{"formula": "CoAl", "sg": "Pnma, No. 62", "xc": "r²SCAN", "density of states within about 0.2 eV of the Fermi level [states/eV per atom]": 0.852}
{"formula": "Ni3PdCo", "sg": "Imm2, No. 44", "xc": "MACE-MPA-0 (machine-learned potential)", "shear modulus (Hill average) [GPa]": 89.71, "Young's modulus (Hill average) [GPa]": 233.7, "Poisson's ratio (Hill average)": 0.302, "longitudinal speed of sound in a polycrystal [km/s]": 5.776, "transverse speed of sound in a polycrystal [km/s]": 3.075, "elastic Debye temperature [K]": 447.4}
{"formula": "Sn2MoS4Se2", "sg": "C2/m, No. 12", "case": "(001) in-plane biaxial strain of -1%", "xc": "rev-vdW-DF2", "net moment [μB per atom]": 0.1}
{"formula": "Y2SeO6", "sg": "I-42m, No. 121", "xc": "r²SCAN", "mean electron mass [electron masses]": 0.73}
{"formula": "Mg3SiO", "sg": "Pm-3m, No. 221", "xc": "SCAN", "volume [Å³ per atom]": 14}
{"formula": "ordered Mg0.5Zn0.5CuO2", "sg": "Pmm2, No. 25", "xc": "LDA", "net moment [μB per atom]": 0.0}
{"formula": "C10H6As4O4", "sg": "Fmmm, No. 69", "xc": "r2SCAN+D3(BJ)", "density of states within about 0.4 eV of the Fermi level [states/eV per atom]": 0.053}
{"formula": "Ca2MnSbO6", "sg": "C2/m", "case": "+1.2% shear strain between [001] and [010]", "xc": "PET-OMat-S+D3(BJ) (machine-learned potential)", "remark": "not the ground state", "energy relative to the unstrained cell [meV/atom]": 0.407, "shear stress [GPa]": 0.906}
{"formula": "HfRu2Ge2", "sg": "I4/mmm, No. 139", "xc": "GGA-PBEsol", "energy of formation [eV per atom]": -0.4}
{"formula": "C5H5FIN", "sg": "P21/m", "case": "at 4.5 GPa", "xc": "rVV10", "mean electron mass [electron masses]": 1.09}
{"formula": "La2Si2O7 (lanthanum disilicate)", "sg": "C2/m, No. 12", "xc": "r²SCAN", "mean distance from the Si site to its 4 nearest neighbours [Å]": 1.637}
{"formula": "NaScTe2", "sg": "P63/mmc", "xc": "RS-DDH", "calculated smallest direct gap [eV]": 1.889}
{"formula": "Fe2Ge4SeTe5", "sg": "C2/m", "xc": "SevenNet-0 (machine-learned potential)", "bulk modulus [GPa]": 54}
{"formula": "ordered Mg0.25Hg0.5Zn0.25Te", "sg": "Pmm2, No. 25", "case": "uniaxial strain ∥ [001]: -1%", "xc": "B3LYP", "calculated band gap [eV]": 1.4}
{"formula": "MnB2 (manganese diboride)", "sg": "P6/mmm, No. 191", "observed": "saturation moment per atom = 0.0833 μB (AlB2 type, bulk magnetic measurements)", "xc": "PBEsol+SOC", "remark": "not the ground state", "net moment [μB per atom]": 0.6}
{"formula": "CuPTe3", "sg": "P42/mnm", "case": "-0.75% biaxial strain in the (001) plane", "xc": "GGA-PBEsol", "density of states within about 0.4 eV of the Fermi level [states/eV per atom]": 0.478}